Simulation summary

When the reaction Ir(cod)(Cp)* + O* → Ir(cyclo[CCHCHCHCH])(cod)* + OH* on Ir(211) precovered with 7.7 O per nm² (1.82 nm² cell, cod: 1,5-cyclooctadiene) is calculated with r2SCAN+rVV10//rev-vdW-DF2 (remark: the same calculation in rev-vdW-DF2 missed its lab check on clean surfaces' barriers; the barrier may be too low, as DFT didn't follow the whole path), the E_a relative to separately adsorbed reactants is 0.78 eV.
When the band of the S-H stretch of weakly hydrogen-bonded SH2 bonded to Zn (the 3rd highest in wavenumber of 4 such; one mode per cell) on (110) face of zinc-blende ZnS covered with one H₂S per outermost zinc atom, with one in three molecules dissociated into SH and H (1.2 nm² supercell) is calculated with rev-vdW-DF2 (remark: not checked against measurements), the IR intensity per cell with the field normal to the surface is 16 km/mol.
We ran HSE06 ΔSCF on r2SCAN+rVV10 geometries on a C atom (bonded to 3 H and N; one of 6 alike) of intact adsorbed ZrCp(NMe2)3 on amorphous HfO2 with 6.7 OH per nm² (coverage 0.84 per nm²) (remark: not checked against measurements; one small patch, and a learned potential made the glass; a bond of the surface opens) and found that its ΔE_B(C 1s) vs. gas-phase CpZr[N(CH3)2]3 (C bonded to 3 H and N) is -0.73 eV.
We ran HSE06 on N on O's site near the interface of amorphous SiO2 on amorphous InGaZnO4 (1.3 Å into the amorphous SiO2 from interface 1, at a site bonded to 2 Si + 1 Zn) (remark: one site in one model) and found that its total spin magnetisation in charge state -1 is 0.00 Bohr magnetons, its shortest bond length of the N atom, to Si, charge state -1 is 1.658 Å and its IAO charge of the N atom, charge state -1 is -1.31 e.
We ran HSE06-D3(BJ)//r2SCAN+rVV10 on the reaction O-Zr(NMe2)3* + H2 → O-ZrH(NMe2)2* + HNMe2 (co-reactant's ligand exchange; following O-H* + Zr(NMe2)4 → O-Zr(NMe2)3* + HNMe2; the grafted Zr is bonded to one O and one OH of the surface) on α-cristobalite SiO₂(101) at a hydroxyl coverage of 4.9 nm⁻² (one OH per silanol Si) (1.63 nm² surface cell) (remark: not checked against measurements; the starting surface has a lower form) and found that its reactant adsorption energy (negative if bound) is -0.11 eV, its ΔE_rxn (separated reactants → separated products) is 1.12 eV, its overall reaction energy at the most favourable site found (isolated reactants → isolated products) is 0.89 eV, its energy of reaction with all products still adsorbed, relative to the isolated reactants is 0.20 eV and its energy change on desorption of the product molecule (adsorbed → gas) is 0.92 eV.
When the aqueous cleavage of the Si-Sb bond of SiF3-SbH2 (a cluster model of antimony-doped silicon) by OH⁻ (3 further explicit waters, etchant at 1 mol/L, associative path) is calculated with r2SCAN-D4/SMD//B3LYP-D4 (remark: this method missed its lab check), the ΔG_PC relative to isolated reactants (T = 25 °C) is -142.0 kJ mol⁻¹.
We ran PBEsol on HSE06 geometries on the F_O-B_Mg complex in periclase (magnesium monoxide) (charge -1, spin 1/2, about Cs symmetry, nucleus: B with 1 O at 1.41 Å and 3 Mg at 2.25 to 2.50 Å, part of the defect and with the most spin) and found that its ¹¹B isotropic HFCC is 193 MHz, its A_dip(¹¹B) (A∥ = A_iso + 2A_dip) is 38.8 MHz, its e²qQ/h for ¹¹B is 3.75 MHz and its Voronoi atomic spin population ρ is 0.596 electrons.
When Ru_In in bixbyite diindium trioxide (In site with 6 O ligands, mean bond length 2.18 Å, net spin moment 2 μB when the charge is +1 and 1 μB when it is 0) is calculated with r²SCAN (remark: one charge would lose its carrier to a band; the host also self-traps holes; such energies were too low in their lab check), the vertical photoluminescence energy for hole capture at charge 0 is 1.37 eV.
We ran r²SCAN on a Zn atom (bonded to 4 O at 1.89 to 2.06 Å) in amorphous phase of In-Ga-Zn-O with 2:1:2 cation stoichiometry (defect-free quenched configuration #5) (remark: such values missed their lab check; a learned potential made the glass) and found that its ⁶⁷Zn quadrupolar coupling constant C_Q is -24.4 MHz and its EFG tensor asymmetry is 0.47.
We ran HSE06 on r2SCAN geometries on a Zn atom (bonded to 5 O; 2.37 Å from the defect) at an O vacancy (charge +2; the missing O was bonded to 3 In and 1 Zn; nearest metals Zn at 2.4 Å, In at 2.4 Å, In at 2.5 Å, In at 2.7 Å and In at 2.9 Å) in amorphous phase of In-Ga-Zn-O with 1:3:6 cation stoichiometry (remark: such values missed their lab check; a learned potential made the glass; includes a lasting rearrangement of the glass) and found that its ⁶⁷Zn quadrupolar coupling constant C_Q is 36.6 MHz.
We ran TASK on a •N≡Si2Ga dangling bond with an added F, near the interface of Si₃N₄ on polar-face GaN (1.3 Å into amorphous Si₃N₄ from interface 1 (Ga face, (0001), of GaN)) (remark: one site in one model; the glass itself may hold the carrier; a lower structure may be missing; the passivant doesn't stay bonded at the defect; the defect moves or rebonds away from this site; the same calculation in HSE06 missed its lab check) and found that its (-1/-2) charge transition level above the VBM of GaN is 0.86 eV.
We ran HSE06 on r2SCAN geometries on a Zn atom (bonded to 5 O at 1.86 to 2.22 Å) in amorphous phase of In-Ga-Zn-O with 2:3:1 cation stoichiometry (defect-free quenched configuration #7) (remark: such values missed their lab check; a learned potential made the glass) and found that its ⁶⁷Zn quadrupolar coupling constant C_Q is -32.8 MHz.
We ran r²SCAN on a Zn atom (bonded to 4 O; 3.90 Å from the defect) at an O vacancy holding one H (charge +1; as H on metal; the missing O was bonded to 2 In and 1 Zn; nearest metals Zn at 2.0 Å, In at 2.1 Å, In at 2.5 Å, Zn at 2.8 Å and Zn at 3.2 Å) in amorphous InZnO_x (In/Zn = 1/5) (remark: such values missed their lab check; a learned potential made the glass) and found that its ⁶⁷Zn quadrupolar coupling constant C_Q is -12.0 MHz and its EFG tensor asymmetry is 0.63.
We ran r2SCAN on HSE06 geometries on the La_Zr-F_O complex in zircon-type ZrSiO₄ (charge -1, spin 1/2, about Cs symmetry, nucleus: O with 1 Si at 1.60 Å and 2 Zr at 2.14 to 2.21 Å, 2.14 Å from the atom with the most spin) (remark: this charge is never the stable one) and found that its Voronoi atomic spin population ρ is 0.038 electrons.
When the surface step MoI₄* + Zn* → MoI₃* + ZnI* on an Mo(110) slab carrying 14.3 preadsorbed Zn atoms per nm² (1.12 nm² surface supercell) is calculated with RPBE//rev-vdW-DF2 (remark: the path's real top is probably higher; only an estimate, as no saddle converged; the top lies below the separated reactants or products), the E_a relative to separately adsorbed reactants is -0.04 eV.
We ran HSE06 on a near-interface Ga dangling bond with three N back-bonds at SiO₂ on both polar faces of GaN (0.7 Å into the GaN from interface 1, the Ga face, (0001), of GaN against SiO2, total charge 0, reaction: among the atoms of Ga-F + H2O, a step that breaks Ga-O, Ga-F and O-H and forms Ga-O, Ga-O and F-H) (remark: one path at one site in one model; a more direct path may be much lower; an end point may not be fully relaxed; may include a change elsewhere in the stack; not checked against measurements) and found that its saddle-point energy measured from the neutral passivated site and a gas-phase H₂O molecule at infinite separation is 0.15 eV.
When Nb₃B₄ (#71) (J ∥ [100] on (010), single crystal, Fuchs-Sondheimer-type diffuse surfaces with p = 0) is calculated with r2SCAN + a Boltzmann size-effect model (remark: not checked against measurements; its bulk resistivity comes from a calculation that missed its lab check), the square-wire resistivity at 295 K and 5 nm linewidth is 25.0 μΩ-cm, the square-wire resistivity at 295 K and 10 nm linewidth is 16.1 μΩ-cm and the square-wire resistivity at 295 K and 20 nm linewidth is 11.8 μΩ-cm.
We ran r2SCAN with HSE06 band edges on Mnᵢ in ordered Ga₀.₁₂₅Al₀.₈₇₅N (#8) (ordered alloy) (remark: a lower state may be missing; a charge may not be stable) and found that its lowest stable charge state is -2 e.
We ran r²SCAN on a freestanding NW (wire axis ∥ [110], D = 0.48 nm) of Al₃Hf (#139) (Al3Ti-type (D022), 6 atoms per axial period, composition Al₄Hf₂) (remark: this method missed its lab check on elements' work functions; partly reconstructed from the ideal cut; magnetic here, unlike the bulk, perhaps spuriously) and found that its Φ is 4.03 eV.
When the elementary step *C₂H₂ → *CHC + *H over Sc/Si-terminated ScSi(010) (lattice parameters ordered c < a < b) is calculated with harmonic transition-state theory on rev-vdW-DF2 (remark: this method missed its lab check on barriers), the lg(k_fwd/s⁻¹) at 200 °C is 5.2, the lg(k_fwd/s⁻¹) at 300 °C is 6.7, the lg(k_fwd/s⁻¹) at 400 °C is 7.8, the log10 of the site-normalized backward rate constant in s⁻¹ at unit coverages, 300 °C is 6.2 and the log10 of the probability of reaction per surface impingement from the gas at 300 °C is 0.0.
We ran HSE06 on r2SCAN+rVV10 geometries on Hf₀.₅Zr₀.₅O₂ in space group Pca2₁ (No. 29) (uniform cation-plane-crossing switching path through Pbcm (oxygen crosses), (011) film, ε_biax = +3%, one quasirandom Hf₁₆Zr₁₆O₆₄ cell) and found that its calculated band gap E_g (at the transition state) is 5.6 eV.
We ran r2SCAN+rVV10 on one He atom in amorphous Y2O3 (remark: not checked against measurements; a learned potential made the glass; in some cells counted from a lower form of the glass) and found that its median over 5 cells of the minimum solution energy (relative to the free gas, negative if bound) is 0.24 eV and its incorporation energy with zero-point correction at the most stable site (from the free gas, negative if exothermic, median over 5 cells) is 0.30 eV.
We ran ωB97M-V//ωB97X-D3(BJ) on ReF₆ + SiH₂I₂ → ReF₅I + SiH₂FI (gas-phase ligand exchange) (remark: not checked against measurements; strong spin-orbit coupling is left out) and found that its ΔH_rxn at 298 K is -36.3 kJ mol⁻¹, its Gibbs free energy of reaction at 100 °C and 1 bar is -40.3 kJ mol⁻¹, its Gibbs free energy of reaction at 200 °C and 1 bar is -41.5 kJ mol⁻¹, its Gibbs free energy of reaction at 300 °C and 1 bar is -42.6 kJ mol⁻¹ and its Gibbs free energy of reaction at 400 °C and 1 bar is -43.7 kJ mol⁻¹.
We ran PW6B95-D3(BJ)//ωB97X-D3(BJ) on an intermediate in the gas-phase exchange of ligands between Ga(C₂H₅)₃ and In(CH₃)₃ to give Ga(C₂H₅)₂(CH₃) and In(C₂H₅)(CH₃)₂ (off-pathway species, S = 0, with both reactant-side and product-side bonds) (remark: not checked against measurements) and found that its enthalpy relative to the separated reactants at 298 K is -31.1 kJ mol⁻¹.